DFT results

DFT (PBEsol) run on BaZn(PO4)F [P21/c] finished: net magnetic moment = 0.00 μB/atom
r2SCAN meta-GGA run on Al3La4O10 [I4/mmm] finished: net magnetic moment = 0.00 μB/atom